According to r²SCAN+rVV10, the polar Pca2₁ phase of Hf0.5Zr0.5O2 with 3.12 cat.% Sr and compensating vacancies on 1.56% of O sites (epitaxially strained to the (111) plane of the polar phase at +3% biaxial strain, in its own lowest-energy orientation, single Zr16Hf15SrO63 SQS) (remark: not checked against measurements) has a relative energy with respect to the ferroelectric Pca2_1 film of 0.0 meV per formula unit. At the HSE06 on r²SCAN+rVV10 geometries level, the antipolar Pbca phase of ZrO2 (pinned to the (101) surface mesh of the polar phase at 0% biaxial strain, own lowest-energy film orientation) (remark: not checked against measurements) shows a relative energy with respect to the ferroelectric Pca2_1 film of -6.2 meV per formula unit.